According to r2SCAN+SOC, a neutral Al vacancy (site 4 of 5) in ZnGa3Al12 in P4/mmm (32-atom cell, from the pure elements) (remark: doubtful) has a formation enthalpy of 0.25 eV.
According to BLYP, the V_N⁰ defect (site 2 of 2) in Hf8Ga2C3N3 in P-3m1 (supercell size: 48 atoms, reference: pure elements) (remark: doubtful: it includes the strain energy of another functional's geometry) has a formation enthalpy of 4.29 eV.
According to DFT (PBEsol), the V_P⁰ defect in Sr3Ca3As4P2 in P-62m (supercell size: 36 atoms, reference: pure elements) (remark: doubtful) has a formation enthalpy of 1.95 eV.
According to r2SCAN meta-GGA, the B_i⁰ defect in Au5Cu3Sn8 in P-3m1 (supercell size: 48 atoms, reference: pure elements) (remark: doubtful) has a formation enthalpy of 2.97 eV.
At the HSE06+D3(BJ) level, a neutral Hf vacancy (site 2 of 2) in Hf3PtSe8 in P-3m1 (36-atom cell, from the pure elements) (remark: doubtful: it includes the strain energy of another functional's geometry) shows a formation enthalpy of 9.32 eV.
According to DFT-LDA, a neutral Cd-on-Te antisite (site 6 of 6) in CdHgTe2 in P3m1 (36-atom cell, from the pure elements) (remark: doubtful: it includes the strain energy of another functional's geometry) has a formation enthalpy of 1.93 eV.
According to HSE06 hybrid DFT, the V_C⁰ defect (site 1 of 2) in Zr6AlC4 in P2_1/m (supercell size: 44 atoms, reference: pure elements) (remark: doubtful: it includes the strain energy of another functional's geometry) has a formation enthalpy of 2.38 eV.
At the HSE06 hybrid DFT level, the V_Ag⁰ defect (site 2 of 3) in Ag6TaNbS8 in P-4m2 (supercell size: 32 atoms, reference: pure elements) (remark: doubtful: it includes the strain energy of another functional's geometry) shows a formation enthalpy of 1.59 eV.
According to r2SCAN+D3(BJ)-ATM, the V_F⁰ defect in a sheet of CuF3 (32-atom supercell, F-rich conditions) has a formation enthalpy of 2.04 eV.
According to r2SCAN meta-GGA, a neutral La vacancy in La2Au4Ga3Sb in P-4m2 (30-atom cell, from the pure elements) has a formation enthalpy of 4.19 eV.
According to r2SCAN meta-GGA, the H_i⁰ defect in Na2Nb2Se3S in P3m1 (supercell size: 32 atoms, reference: pure elements) has a formation enthalpy of 0.78 eV.
At the r2SCAN+D3(BJ)-ATM level, a neutral O interstitial in SrMgRh4 in F-43m (24-atom cell, from the pure elements) shows a formation enthalpy of -1.95 eV.
At the r2SCAN meta-GGA level, the V_Pb⁰ defect (site 4 of 7) in Pb7S5SeTe in Cm (supercell size: 42 atoms, reference: pure elements) shows a formation enthalpy of 2.42 eV.
According to HSE06 hybrid DFT, the V_Nb⁰ defect in Sr2NbO4 in I4/mmm (supercell size: 35 atoms, reference: pure elements) (remark: doubtful: it includes the strain energy of another functional's geometry) has a formation enthalpy of -0.40 eV.
According to optB88-vdW, a neutral C vacancy (next to 4 Al and 2 Hf) in HfAlC2 in P4/mmm (32-atom cell, from the pure elements) (remark: doubtful: it includes the strain energy of another functional's geometry) has a formation enthalpy of -2.90 eV.
According to r2SCAN meta-GGA, a neutral Sr vacancy in SrZrPd2 in P4/mmm (32-atom cell, from the pure elements) has a formation enthalpy of 0.88 eV.
According to DFT-LDA, the V_Te⁰ defect (site 1 of 2) in Y8SiBi3Te4 in R-3m (supercell size: 32 atoms, reference: pure elements) (remark: doubtful: it includes the strain energy of another functional's geometry) has a formation enthalpy of 4.20 eV.
At the r2SCAN meta-GGA level, the Li_i⁰ defect in MnAt2 in C2/m (36-atom supercell, At-rich conditions) (remark: doubtful: it includes the strain energy of another functional's geometry) shows a formation enthalpy of 0.02 eV.
According to DFT (PBEsol), the V_Mg⁰ defect in Ca2MgNi2 in P4/mbm (supercell size: 30 atoms, reference: pure elements) has a formation enthalpy of 1.27 eV.
According to DFT (PBEsol), the Al_Cu⁰ defect in Ru2CuAl3 in P4/mmm (supercell size: 24 atoms, reference: pure elements) has a formation enthalpy of 0.38 eV.
According to DFT (PBEsol), the S_Br⁰ defect in a sheet of ZrS2Br2 (supercell size: 30 atoms, reference: pure elements) has a formation enthalpy of 1.94 eV.
At the HSE06 hybrid DFT level, the Sc_Y⁰ defect in Y2ScNiCu2Al3 in Amm2 (supercell size: 36 atoms, reference: pure elements) (remark: doubtful: it includes the strain energy of another functional's geometry) shows a formation enthalpy of -0.03 eV.
According to r2SCAN meta-GGA, the V_O⁰ defect in La6Al2O in Fm-3m (supercell size: 36 atoms, reference: pure elements) (remark: doubtful) has a formation enthalpy of 5.39 eV.
According to DFT (PBEsol), the V_Sn⁰ defect in ordered RuGe0.5Sn0.5 in P4/mmm (supercell size: 32 atoms, reference: pure elements) has a formation enthalpy of 1.05 eV.